Computed values

r2SCAN+rVV10 gives a hexagonal pentatitanium trisilicide (10-10)/δ-Ni2Si(001) stack a work of separation of 4.71 J/m², a shortest distance across of 2.29 Å and a contact potential of -0.774 eV.
r2SCAN+rVV10 predicts that a fcc silver(111)/monoclinic bismuth vanadate (110) stack has a shortest distance across of 2.40 Å and an interface dipole of 0.342 eV.
r2SCAN+rVV10 with HSE06 band edges gives monolayer SnSe on Cu(110) (remark: the sheet didn't stay whole; this method failed a lab check: a barrier's change between two contacts, against spectra) an electron barrier of 0.523 eV and a hole barrier of 1.02 eV.
DFT (r2SCAN) predicts that LaMn on amorphous SiO2 (remark: a learned potential made the glass) has an effective work function of 3.15 eV, a work function of the parted electrode of 2.63 eV and a unrelaxed work of separation of 2.01 J/m².
a dielectric-dependent hybrid+SOC predicts that the interface of Ag0.5K0.5NbO3 with calcium stannate, strained to SrTiO3 (001) has a hole barrier from the first layer into the second of 1.23 eV, a computed first layer's gap of 2.59 eV and a computed second layer's gap of 5.19 eV.
DFT (PBEsol) gives Cu2Mg9S10 in P-3m1 a computed band gap of 1.8 eV.
dielectric-dependent PBE0 predicts that strontium oxide on a 4H-SiC substrate (remark: a learned potential made the glass) has a computed insulator gap of 4.12 eV.
r2SCAN+rVV10 with HSE06 band edges gives monolayer MoTe2 on TiN(110) (remark: this method failed a lab check: a barrier's change between two contacts, against spectra) an electron barrier of 0.357 eV and a hole barrier of 1.02 eV.
DFT (r2SCAN) predicts that NiZnAl2 in P4/mmm has an energy of formation of -0.3 eV per atom.
r2SCAN+rVV10 with HSE06 band edges gives the cubic rubidium chloride (110)/wurtz-stannite AgCd2GaS4(100) heterointerface a valence offset (film less substrate) of -2.54 eV and a conduction offset (film less substrate) of 1.53 eV.
r2SCAN+rVV10 gives Fm-3m Rh(110) on P-6m2 WC(10-10) a work of separation of 4.67 J/m², a shortest distance across of 1.95 Å and a contact potential of -0.798 eV.
r2SCAN+rVV10 gives a zinc-blende zinc telluride (110)/tetragonal copper aluminum disulfide (110) stack a work of separation of 0.354 J/m², a shortest distance across of 2.39 Å and an interface dipole of -0.571 eV.